[r²SCAN ΔSCF] sandwich of m-phase HfO₂(010) between molybdenum (110) slabs (oxygen content raised by 5.6 atoms per nm²), O atom (bonded to 4 Hf at 2.15 to 2.33 Å; 2.4 Å from the defect's centre; 4.1 Å into the monoclinic HfO2(010) from the electrode's outer plane) at H on O's site (1.8 Å into the monoclinic HfO2(010) from the electrode's outer plane) in a stack (remark: atoms' shifts narrowly missed their lab check; one small model of the interface): O 1s BE shift vs. the same atom without the defect = 0.18 eV
[HSE06 ΔSCF on r²SCAN+rVV10 geometries] hydroxylated (0001) slab of hexagonal La₂O₃ (OH coverage: 10.0 nm⁻²), surface O atom (bonded to 3 La, and to Al of the adsorbate; 0.3 Å below the adsorbate-free surface's top heavy atom; one of 2 alike) beside the adsorbed product of the step O-H* + O-AlEt2* → (O)2AlEt* + C2H6 (earlier: AlEt3 monomer binds at O-H and loses Et as C2H6), θ = 0.83 nm⁻² (remark: its lab check passed, but had no case like this; one of several forms of this termination; the surface is metastable, as it has a lower form; the substrate's O line converged slowly; the product may have lower forms; a little less sure, as it converged slowly): O 1s BE shift from the substrate signal = 0.47 eV
[r²SCAN ΔSCF] amorphous gallium zinc oxide with an atomic Ga:Zn ratio of 2:1, O atom (of those within 4 Å) whose 1s level changes most at an O vacancy holding one H (charge +1) (remark: not checked against measurements; a learned potential made the glass; without the cell's charged background, about 0.2 eV higher per unit of positive charge; some sites include a lasting rearrangement of the glass): average O 1s chemical shift from the mean oxygen binding energy in the defect-free film (25 sites) = 0.23 eV, O 1s core-level binding energy shift relative to the O average in the defect-free film (minimum over 25 sites) = -0.85 eV, maximum ΔEB(O 1s) over 25 sites, referenced to the mean for O in the defect-free film = 1.15 eV, O 1s core-level binding energy shift relative to the O average in the defect-free film, averaged over the 7 sites bonded to 2 Ga and 1 Zn = -0.04 eV, O 1s core-level binding energy shift relative to the O average in the defect-free film, averaged over the 3 sites bonded to 2 Ga and 2 Zn = 0.50 eV, average O 1s chemical shift for oxygen bonded to 3 Ga (8 sites, relative to the mean oxygen binding energy in the defect-free film) = 0.67 eV
[r²SCAN ΔSCF on r²SCAN+rVV10 geometries] bare diamond(100), with symmetric dimers (2×1), O atom (bonded to Mo) of intact adsorbed MoO2Cl2, coverage 0.99 per nm² (remark: not checked against measurements; partly dissociated, with a bond stretched by over 18%; less sure, as electrons probably drifted into a level that the hole pulls down): O 1s BE shift (reference: O attached to Mo in MoO₂Cl₂ vapor) = -1.92 eV, final-state contribution to the O 1s core-level shift relative to O bonded to Mo in gas-phase MoO₂Cl₂ = -2.15 eV
[LAK ΔSCF on r²SCAN geometries] amorphous In-Ga oxide (In:Ga = 1:5), O atom (neighbours Ga at 1.85 Å (which has 4 O), Ga at 1.90 Å (4 O), Ga at 1.92 Å (5 O); 3.09 Å from the defect) at an O vacancy holding one H (charge -1; as H on metal; the missing O was bonded to 3 Ga; nearest metals Ga at 1.8 Å, Ga at 1.8 Å, Ga at 2.6 Å, Ga at 3.4 Å and Ga at 3.5 Å) (remark: not checked against measurements; a learned potential made the glass; metals trap two of the electrons, and in HSE06 such forms are almost never as stable as charge +1; includes a lasting rearrangement of the glass; without the cell's charged background, about 0.2 eV higher per unit of positive charge): core-electron binding energy shift ΔCEBE of O 1s from the O mean in the defect-free film = -0.13 eV
[r²SCAN ΔSCF] amorphous indium zinc oxide with an atomic In:Zn ratio of 1:1, O atom (neighbours Zn at 1.94 Å (which has 4 O), In at 2.13 Å (5 O), In at 2.24 Å (5 O), In at 2.24 Å (6 O)), quenched structure 6, no defects (remark: not checked against measurements; a learned potential made the glass): core-electron binding energy shift ΔCEBE of O 1s from the O mean in the defect-free film = 0.34 eV
[LAK ΔSCF on r²SCAN geometries] amorphous In-Ga-Zn oxide (In:Ga:Zn = 1:3:6), hydroxyl's O at interstitial H (charge +1) (remark: a learned potential made the glass; without the cell's charged background, about 0.2 eV higher per unit of positive charge; some sites aren't minima in HSE06; some sites include a lasting rearrangement of the glass): O 1s core-level binding energy shift relative to the O average in the defect-free film, averaged over the 6 sites bonded to 1 In and 2 Zn = 1.30 eV, average O 1s chemical shift for oxygen bonded to 3 Zn (8 sites, relative to the mean oxygen binding energy in the defect-free film) = 1.68 eV
[PBEsol ΔSCF on r²SCAN geometries] alpha-SnO, (N_O + V_O) complex, charge +1, atom: O with 4 Sn at 2.15 to 2.42 Å, 2.4 Å from the defect (remark: such values missed their lab check): O 1s core-level binding energy shift from the defect-free crystal = 0.18 eV